{"compound": "molybdenum disilicide", "space_group": "I4/mmm", "system": "iron substitutional on silicon", "method": "r²SCAN", "remark": "not checked against measurements", "E_f − E_f,min for Fe sites, Mo-rich limit bounded by zero native defect formation energy [eV]": 0.00, "E_f − E_f,min for Fe sites, Si-rich limit bounded by zero native defect formation energy [eV]": 5.39, "relative formation energy of Fe (most stable site = 0) at chemical potentials midway between the two limits [eV]": 0.96}
{"compound": "CoSi2", "space_group": "Fm-3m", "system": "interstitial Fe", "method": "r²SCAN", "remark": "not checked against measurements", "E_f − E_f,min for Fe sites, Co-rich limit bounded by zero native defect formation energy [eV]": 0.00, "E_f − E_f,min for Fe sites, Si-rich limit bounded by zero native defect formation energy [eV]": 0.21, "relative formation energy of Fe (most stable site = 0) at chemical potentials midway between the two limits [eV]": 0.00}
{"compound": "cobalt monosilicide", "space_group": "P2_13", "system": "iron substitutional on silicon", "method": "RPBE", "remark": "not checked against measurements", "E_f − E_f,min for Fe sites, Co-rich limit bounded by zero native defect formation energy [eV]": 0.00, "E_f − E_f,min for Fe sites, Si-rich limit bounded by zero native defect formation energy [eV]": 2.81, "relative formation energy of Fe (most stable site = 0) at chemical potentials midway between the two limits [eV]": 1.08}